SevenNet-l3i5+D3(BJ) (machine-learned potential) predicts that CaSr4S5 (I4/mmm, #139) has a modulus of rigidity (Hill average) of 30.09 GPa, an E_Hill of 76.31 GPa, a single-crystal elastic constant C11 of 92.44 GPa, a single-crystal elastic constant C12 of 48.44 GPa, a single-crystal elastic constant C13 of 23.16 GPa and a single-crystal elastic constant C33 of 118.6 GPa. SevenNet-l3i5 (machine-learned potential) gives AlCaGeH (P3m1, #156) a modulus of rigidity (Hill average) of 19.35 GPa, an E_Hill of 51.03 GPa, a single-crystal elastic constant C11 of 102.9 GPa, a single-crystal elastic constant C12 of 50.58 GPa, a single-crystal elastic constant C13 of 35.11 GPa and a single-crystal elastic constant C33 of 40.11 GPa. DFT (PBEsol) gives Ga2Hg2O5 (R3m, #160) a modulus of rigidity (Hill average) of 21.68 GPa, an E_Hill of 61.88 GPa, a single-crystal elastic constant C11 of 160.1 GPa, a single-crystal elastic constant C12 of 131.6 GPa, a single-crystal elastic constant C13 of 105.5 GPa and a single-crystal elastic constant C33 of 287.9 GPa. DFT (PBEsol) predicts that Li4Rb2KCsTe4 (I4mm, #107) has a modulus of rigidity (Hill average) of 10.74 GPa, an E_Hill of 27.10 GPa, a maximum zone-centre phonon frequency ω_max of the modelled cell of 320.1 cm⁻¹, a CsRbLi2Te2–KRbLi2Te2 mixing energy (P4mm endmembers as reference) of 1.637 meV atom⁻¹, a polycrystalline Poisson's ratio ν (Hill average) of 0.262 and a longitudinal wave velocity of the polycrystalline aggregate of 2.932 km s⁻¹. PET-OMat-S (machine-learned potential) gives Ga3Co2Ni (P4/mmm, #123) a modulus of rigidity (Hill average) of 55.30 GPa, an E_Hill of 149.1 GPa, a single-crystal elastic constant C11 of 224.7 GPa, a single-crystal elastic constant C12 of 115.9 GPa, a single-crystal elastic constant C13 of 152.9 GPa and a single-crystal elastic constant C33 of 179.6 GPa. DFT (PBEsol) predicts that Be2Si2BiSb3 (C2) has a modulus of rigidity (Hill average) of 38.88 GPa, an E_Hill of 95.76 GPa, a maximum zone-centre phonon frequency ω_max of the modelled cell of 503.3 cm⁻¹, a BeSiSb2–BeSiBi2 mixing energy (I-42d endmembers as reference) of 1.134 meV atom⁻¹, a polycrystalline Poisson's ratio ν (Hill average) of 0.231 and a longitudinal wave velocity of the polycrystalline aggregate of 4.523 km s⁻¹. DFT (PBEsol) gives Sn2Ga4TeS (I-4, #82) a modulus of rigidity (Hill average) of 24.22 GPa, an E_Hill of 61.91 GPa, a maximum zone-centre phonon frequency ω_max of the modelled cell of 242.6 cm⁻¹, a Ga2SnTe–Ga2SnS mixing energy (I-42d endmembers as reference) of 10.52 meV atom⁻¹, a polycrystalline Poisson's ratio ν (Hill average) of 0.278 and a longitudinal wave velocity of the polycrystalline aggregate of 3.900 km s⁻¹. DFT-LDA gives ZnCu2SiSe2Te2 (Fmm2, #42) a modulus of rigidity (Hill average) of 29.65 GPa, an E_Hill of 77.86 GPa, a maximum zone-centre phonon frequency ω_max of the modelled cell of 373.1 cm⁻¹, a polycrystalline Poisson's ratio ν (Hill average) of 0.313, a longitudinal wave velocity of the polycrystalline aggregate of 4.359 km s⁻¹ and a polycrystalline transverse sound velocity of 2.275 km s⁻¹. DFT (PBEsol) gives TiZrBa2Se6 (Fm-3m, #225) a modulus of rigidity (Hill average) of 29.69 GPa, an E_Hill of 77.52 GPa, a single-crystal elastic constant C11 of 116.9 GPa, a single-crystal elastic constant C12 of 41.18 GPa, a single-crystal elastic constant C44 of 25.22 GPa and a polycrystalline Poisson's ratio ν (Hill average) of 0.305. PET-OMat-S (machine-learned potential) gives AuScMg2 (P4mm, #99) a modulus of rigidity (Hill average) of 28.61 GPa, an E_Hill of 73.43 GPa, a single-crystal elastic constant C11 of 82.29 GPa, a single-crystal elastic constant C12 of 48.95 GPa, a single-crystal elastic constant C13 of 46.74 GPa and a single-crystal elastic constant C33 of 64.57 GPa. DFT (PBEsol) gives Sc7GaN8 (Cmmm) a modulus of rigidity (Hill average) of 150.3 GPa, an E_Hill of 364.8 GPa, a polycrystalline Poisson's ratio ν (Hill average) of 0.214, a longitudinal wave velocity of the polycrystalline aggregate of 9.372 km s⁻¹ and a polycrystalline transverse sound velocity of 5.654 km s⁻¹. SevenNet-0 (machine-learned potential) predicts that AlPdNb (P6_3/mmc, #194) has a modulus of rigidity (Hill average) of 41.04 GPa, an E_Hill of 114.4 GPa, a single-crystal elastic constant C11 of 251.7 GPa, a single-crystal elastic constant C12 of 161.8 GPa, a single-crystal elastic constant C13 of 141.2 GPa and a single-crystal elastic constant C33 of 229.6 GPa. DFT (PBEsol) gives Ga4PAsSb2 (Pmm2, #25) a modulus of rigidity (Hill average) of 37.07 GPa, an E_Hill of 92.86 GPa, a polycrystalline Poisson's ratio ν (Hill average) of 0.252, a theoretical Vickers hardness (H_v, empirical model) of 5.598 GPa and a longitudinal wave velocity of the polycrystalline aggregate of 4.610 km s⁻¹. PET-OMat-S (machine-learned potential) gives Ag2B (P63/mmc) a modulus of rigidity (Hill average) of 35.93 GPa, an E_Hill of 96.06 GPa, a single-crystal elastic constant C11 of 127.4 GPa, a single-crystal elastic constant C12 of 70.73 GPa, a single-crystal elastic constant C13 of 83.27 GPa and a single-crystal elastic constant C33 of 167.7 GPa. SevenNet-0 (machine-learned potential) predicts that KCs3H4O4 (P1, #1) has a modulus of rigidity (Hill average) of 9.86 GPa, an E_Hill of 25.61 GPa, a maximum zone-centre phonon frequency ω_max of the modelled cell of 3477 cm⁻¹, a KHO–CsHO mixing energy (Cmc21 endmembers as reference) of 14.09 meV atom⁻¹, a polycrystalline Poisson's ratio ν (Hill average) of 0.298 and a longitudinal wave velocity of the polycrystalline aggregate of 2.995 km s⁻¹. SevenNet-l3i5 (machine-learned potential) gives ZnPt5Se (P4/mmm, #123) a modulus of rigidity (Hill average) of 42.16 GPa, an E_Hill of 117.3 GPa, a single-crystal elastic constant C11 of 234.8 GPa, a single-crystal elastic constant C12 of 158.5 GPa, a single-crystal elastic constant C13 of 153.1 GPa and a single-crystal elastic constant C33 of 215.1 GPa. SevenNet-0 (machine-learned potential) predicts that Al3CoTi2 (R-3m, #166) has a modulus of rigidity (Hill average) of 49.96 GPa, an E_Hill of 133.0 GPa, a single-crystal elastic constant C11 of 196.5 GPa, a single-crystal elastic constant C12 of 94.66 GPa, a single-crystal elastic constant C13 of 99.43 GPa and a single-crystal elastic constant C33 of 202.8 GPa. DFT (PBEsol) predicts that InHg2AgSe4 (Cm, #8) has a modulus of rigidity (Hill average) of 13.66 GPa, an E_Hill of 37.29 GPa, a maximum zone-centre phonon frequency ω_max of the modelled cell of 208.3 cm⁻¹, a polycrystalline Poisson's ratio ν (Hill average) of 0.365, a longitudinal wave velocity of the polycrystalline aggregate of 3.037 km s⁻¹ and a polycrystalline transverse sound velocity of 1.400 km s⁻¹. PET-OMat-S (machine-learned potential) predicts that Ba5S4Se (C2/m, #12) has a modulus of rigidity (Hill average) of 23.33 GPa, an E_Hill of 58.60 GPa, a polycrystalline Poisson's ratio ν (Hill average) of 0.256, a longitudinal wave velocity of the polycrystalline aggregate of 4.059 km s⁻¹, a polycrystalline transverse sound velocity of 2.324 km s⁻¹ and an elastic Debye temperature θ_D of 236.4 K. DFT (PBEsol) predicts that zircon-type bismuth vanadium tetraoxide has a modulus of rigidity (Hill average) of 37.12 GPa, an E_Hill of 101.1 GPa, a single-crystal elastic constant C11 of 202.0 GPa, a single-crystal elastic constant C12 of 44.91 GPa and a single-crystal elastic constant C13 of 89.16 GPa. MACE-MPA-0 (machine-learned potential) predicts that FeCu2Cl4 (I-42m, #121) has a modulus of rigidity (Hill average) of 8.00 GPa, an E_Hill of 20.79 GPa, a maximum zone-centre phonon frequency ω_max of the modelled cell of 275.3 cm⁻¹, a polycrystalline Poisson's ratio ν (Hill average) of 0.299, a longitudinal wave velocity of the polycrystalline aggregate of 2.909 km s⁻¹ and a polycrystalline transverse sound velocity of 1.558 km s⁻¹. DFT (PBEsol) predicts that ZnHgSe2 (P6_3mc, #186) has a modulus of rigidity (Hill average) of 19.06 GPa, an E_Hill of 51.36 GPa, a single-crystal elastic constant C11 of 78.36 GPa, a single-crystal elastic constant C12 of 43.81 GPa, a single-crystal elastic constant C13 of 39.21 GPa and a single-crystal elastic constant C33 of 104.7 GPa. MACE-MPA-0 (machine-learned potential) gives AgCuBa2C (P4/mmm, #123) a modulus of rigidity (Hill average) of 14.48 GPa, an E_Hill of 38.05 GPa, a single-crystal elastic constant C11 of 70.43 GPa, a single-crystal elastic constant C12 of 9.12 GPa, a single-crystal elastic constant C13 of 13.19 GPa and a single-crystal elastic constant C33 of 99.97 GPa. PET-OMAD-S (machine-learned potential) gives CsCl-type RhMg (Pm-3m) a modulus of rigidity (Hill average) of 62.63 GPa, an E_Hill of 160.4 GPa, a single-crystal elastic constant C11 of 180.0 GPa, a single-crystal elastic constant C12 of 92.37 GPa, a single-crystal elastic constant C44 of 79.57 GPa and a polycrystalline Poisson's ratio ν (Hill average) of 0.280. GAM gives PtSrO3 (Cmcm, #63) a modulus of rigidity (Hill average) of 67.20 GPa, an E_Hill of 172.0 GPa, a polycrystalline Poisson's ratio ν (Hill average) of 0.280, a longitudinal wave velocity of the polycrystalline aggregate of 5.126 km s⁻¹ and a polycrystalline transverse sound velocity of 2.833 km s⁻¹. SevenNet-0 (machine-learned potential) gives RuMo2TiN4 (P-3m1, #164) (remark: doubtful: the cell is unstable against strain in DFT) a modulus of rigidity (Hill average) of 78.46 GPa, an E_Hill of 219.4 GPa, a single-crystal elastic constant C11 of 488.1 GPa, a single-crystal elastic constant C12 of 294.5 GPa, a single-crystal elastic constant C13 of 247.9 GPa and a single-crystal elastic constant C33 of 710.7 GPa. DFT (PBEsol) gives K4Ca2Cd2Bi3Sb (Fmm2) a modulus of rigidity (Hill average) of 11.96 GPa, an E_Hill of 30.16 GPa, a maximum zone-centre phonon frequency ω_max of the modelled cell of 198.8 cm⁻¹, a K2CaCdSb2–K2CaCdBi2 mixing energy (P-4m2 endmembers as reference) of 0.869 meV atom⁻¹, a polycrystalline Poisson's ratio ν (Hill average) of 0.261 and a longitudinal wave velocity of the polycrystalline aggregate of 2.775 km s⁻¹. PET-MAD-S 1.6 (machine-learned potential) predicts that HfLiNaF6 (P312, #149) has a modulus of rigidity (Hill average) of 29.96 GPa, an E_Hill of 76.15 GPa, a single-crystal elastic constant C11 of 83.75 GPa, a single-crystal elastic constant C12 of 33.06 GPa, a single-crystal elastic constant C13 of 42.39 GPa and a single-crystal elastic constant C33 of 100.5 GPa. PET-OMat-S (machine-learned potential) gives Li2GeSiS4 (Fmm2, #42) a modulus of rigidity (Hill average) of 16.28 GPa, an E_Hill of 42.29 GPa, a polycrystalline Poisson's ratio ν (Hill average) of 0.299, a longitudinal wave velocity of the polycrystalline aggregate of 4.824 km s⁻¹, a polycrystalline transverse sound velocity of 2.584 km s⁻¹ and an elastic Debye temperature θ_D of 313.1 K. PET-OMat-S+D3(BJ) (machine-learned potential) predicts that Ga2In2TeSeS2 (Cm, #8) has a modulus of rigidity (Hill average) of 15.51 GPa, an E_Hill of 39.46 GPa, a maximum zone-centre phonon frequency ω_max of the modelled cell of 312.1 cm⁻¹, a Ga4TeSeS2–In4TeSeS2 mixing energy (Cm endmembers as reference) of 6.561 meV atom⁻¹ and a polycrystalline Poisson's ratio ν (Hill average) of 0.272. SevenNet-0 (machine-learned potential) predicts that Co6NbTi (P4/mmm, #123) has a modulus of rigidity (Hill average) of 58.30 GPa, an E_Hill of 159.0 GPa, a single-crystal elastic constant C11 of 247.0 GPa, a single-crystal elastic constant C12 of 202.8 GPa, a single-crystal elastic constant C13 of 160.0 GPa and a single-crystal elastic constant C33 of 222.6 GPa. MACE-MPA-0 (machine-learned potential) predicts that lead zirconate titanate 50/50 (Cm, #8) has a modulus of rigidity (Hill average) of 21.18 GPa, an E_Hill of 59.18 GPa, a polycrystalline Poisson's ratio ν (Hill average) of 0.397, a longitudinal wave velocity of the polycrystalline aggregate of 4.068 km s⁻¹, a polycrystalline transverse sound velocity of 1.681 km s⁻¹ and an elastic Debye temperature θ_D of 232.8 K. Experiment gives PbZr0.5Ti0.5O3 (alloy) a shear modulus of 30 GPa (ceramic, sample possibly porous).